Computed values

O$_{8}$Si$_{3}$Sn (C2/m, no. 12)
functional: PBE0
calculated minimum direct band gap: 6.243 eV